Task: estimate the MS2 result for Hg3 S1 Se1 Te2 Zn1 [Cm] (remark: doubtful: it includes the strain energy of another functional's geometry).
Answer: mixing enthalpy with respect to I-42m Hg4SSeTe2 and I-42m Zn4SSeTe2 1.697 meV atom⁻¹